Computed values

compound  space group  system  method  net spin moment of the cell [μB]  largest spin moment on one atom [μB]
CaY2Se4  P2/m  Bi substituting for Se (4-fold site), 1 in 16  r²SCAN+D3(BJ)-ATM  1  0.413
Ga7AlAs8  Fmm2  Ti substituting for Ga (site 1 of 3), 1 in 21  r²SCAN+rVV10  1  0.817